Task: estimate the r2SCAN meta-GGA result for a Zn atom (bonded to 4 O; to 5 O without the defect; 2.14 Å from the defect) at an O vacancy (charge +2; the missing O was bonded to 1 In, 1 Ga and 1 Zn; nearest metals Ga at 2.1 Å, Zn at 2.1 Å, In at 2.5 Å, Ga at 3.0 Å and Zn at 3.4 Å) in a-InGaZnO4 (remark: such values missed their lab check; a learned potential made the glass).
Answer: quadrupole coupling C_Q of ⁶⁷Zn -23.6 MHz and field-gradient asymmetry η 0.55